vicinal 4H-SiC(000-1) surface with bilayer steps and H termination, reaction Cl(g) + H* → HCl(g) (abstraction by a radical) at a surface Si atom at a step's edge, surface cell area 2.62 nm² / ωB97M-V//r²SCAN+rVV10 with a CCSD(T) cluster correction (remark: not checked against measurements; a carrier lies partly on the slab's underside) / overall reaction energy, from separated reactants to separated products: -0.47 eV
HCOOH* + F* → HCOO* + HF* on Ir(111) / rev-vdW-DF2 (remark: not checked against measurements) / ΔE of reaction with adsorbates at infinite separation: -0.54 eV